formula; system; functional; remark; lower bound on log10 of the ratio of the uptake rate on H-terminated Si to that on SiO2 at 250 °C; lower bound on log10 of the ratio of the uptake rate on H-terminated Si to that on SiO2 at 400 °C; lower bound on log10 of the ratio of the uptake rate on H-terminated Si to that on SiO2 at 550 °C; upper-bound log10 relative uptake rate on H-passivated Si with respect to SiO2 at 250 °C; upper-bound log10 relative uptake rate on H-passivated Si with respect to SiO2 at 400 °C; upper-bound log10 relative uptake rate on H-passivated Si with respect to SiO2 at 550 °C
Si(100)-(2×1), with one H on each dimer atom versus amorphous SiO2 with 4.1 OH per nm²; initial uptake of Si2Cl6 with no inhibitor, precursor at 10 Pa; transition-state theory on optB88-vdW//r2SCAN+rVV10 (no better than guessing on published processes); "r2SCAN+rVV10 missed its lab check on sticking probabilities; first steps on ideal surfaces, not a film's selectivity; one patch of a glass that a learned potential made; the limits are for a further step that takes 1 s or no time; the slab has a lower form; this approach missed its lab check on selectivity; uptake on SiO2 may be too low"; -10.8; -8.2; -6.5; -7.5; -5.6; -4.4